ordered In0.25Ga0.75Te (P3m1), chlorine substitutional on tellurium (Cl_Te) (site 2 of 4), doped with 25% chlorine by PBE+D3 (remark: doubtful: the moment doesn't fit the electron count, so bands are partly filled on this k-mesh) => M_tot per cell 0.719 Bohr magnetons, highest spin moment of any atom 0.290 Bohr magnetons
Hf3S5Se (P3m1), neutral missing hafnium atom (v_Hf) (site 2 of 3), 36-atom simulation cell by r2SCAN+D3(BJ) (remark: doubtful: the moment doesn't fit the electron count, so bands are partly filled on this k-mesh) => M_tot per cell 3.553 Bohr magnetons, highest spin moment of any atom 0.392 Bohr magnetons
lithium zirconium tungsten oxide (Li2ZrWO6) (R3), vanadium substitutional on tungsten, 1 out of 4 by BLYP => M_tot per cell 1 Bohr magnetons, highest spin moment of any atom 0.218 Bohr magnetons
thiogallate-type cadmium aluminum selenide, neutral missing aluminum atom (v_Al) (site 1 of 2), 35-atom simulation cell by DFT-r2SCAN => M_tot per cell 0.999 Bohr magnetons, highest spin moment of any atom 0.286 Bohr magnetons
HfMg2SiO6 (R3), antimony substitutional on hafnium (Sb_Hf), 1 out of 4 by DFT-PBE => M_tot per cell 1 Bohr magnetons, highest spin moment of any atom 0.144 Bohr magnetons
ordered Sn0.2Si0.8C (I-4m2), neutral missing carbon atom (v_C) (site 1 of 3), 50-atom simulation cell by DFT-PBE => M_tot per cell 2 Bohr magnetons, highest spin moment of any atom 0.066 Bohr magnetons
CdI2-type hafnium disulfide, lutetium substitutional on hafnium (Lu_Hf), +3% (0001) epitaxial strain, dopant fraction 1/9 by revPBE (remark: doubtful) => M_tot per cell 0.003 Bohr magnetons, highest spin moment of any atom 0.000 Bohr magnetons
indium aluminum sulfide (InAlS3) (R32), tin substitutional on indium (Sn_In), 1 out of 6 by DFT-PBE (remark: doubtful) => M_tot per cell 0.247 Bohr magnetons, highest spin moment of any atom 0.059 Bohr magnetons
ordered W0.5Mo0.5O3 (P4mm), nitrogen substitutional on oxygen (N_O) (next to 1 W), doped with 4.17% nitrogen by DFT-PBEsol => M_tot per cell 1 Bohr magnetons, highest spin moment of any atom 0.376 Bohr magnetons
Mg5ZnO6 (C2/m), neutral Mg vacancy (site 3 of 3), 24-atom cell by DFT-PBE => M_tot per cell 2 Bohr magnetons, highest spin moment of any atom 0.238 Bohr magnetons
copper indium sulfide (CuIn2S4) (I41/amd), manganese substitutional on indium (Mn_In), 1 out of 8 by DFT-PBEsol => M_tot per cell 2.62 Bohr magnetons, highest spin moment of any atom 2.705 Bohr magnetons
magnesium cadmium zinc oxide (Mg3CdZn2O6) (P3m1), neutral missing zinc atom (v_Zn) (site 2 of 2), 36-atom simulation cell by DFT-PBE (remark: doubtful: the moment doesn't fit the electron count, so bands are partly filled on this k-mesh) => M_tot per cell 1.509 Bohr magnetons, highest spin moment of any atom 0.276 Bohr magnetons